Calculated properties

At the HSE06 level, Rb2BiCo3F12 (C2/m) shows a calculated least direct gap of 2.11 eV and a calculated band gap with spin-orbit coupling of 1.39 eV.
According to r2SCAN, YFe11Si (C2/m) has a resistivity times mean free path along worst axis of 17.6 ×10⁻¹⁶ Ω m² and a spin polarisation of current of 62 %.
At the r2SCAN level, Pd4CuBi (C2/m) shows a permittivity at 633 nm (ε1) of -7.1 and a permittivity at 633 nm (ε2) of 18.
At the HSE06 level, La6As2SeS3 (C2/m) shows a calculated band gap of 0.00 eV.
At the r2SCAN+U level, BaZnMoF7 (P2_1/c) shows a nearest neighbours (Zn–F) of 1.92 Å, a nearest neighbours (Mo–F) of 2.03 Å and a nearest neighbours (Ba–F) of 2.64 Å.
At the r2SCAN+U+rVV10 level, C10H22MnN4O16P4 (P-1) shows an electron density of states mass of 14 m_e, an effective density of conduction states at 300 K of 1.3e+21 per cm³, a distance to the next conduction band of its spin of 0.14 eV, a distance to the conduction bottom of the other spin of 0.00 eV, a hole mass of 49 m_e and a hole density of states mass of 9.7 m_e.
At the r2SCAN level, Y4CO2N (I4/mmm) shows a plasma frequency of 4.10 eV, a rms Fermi velocity of 7.35 ×10⁵ m/s, a resistivity times mean free path of 21.5 ×10⁻¹⁶ Ω m², a lowest plasma frequency of 3.93 eV, a highest plasma frequency of 4.19 eV and a resistivity times mean free path along best axis of 20.3 ×10⁻¹⁶ Ω m².
At the r2SCAN level, Ca2MgAl (Fm-3m) shows a unscreened plasma energy of free electrons of 4.61 eV, a lowest plasmon of 10.94 eV, a plasmonic quality −ε1/ε2 at 633 nm of 0.09, a sunlight absorbed by an opaque piece of 38 %, a daylight through a 10 nm film of 24 % and a mean interband ε2 from 800 to 2500 nm of 26.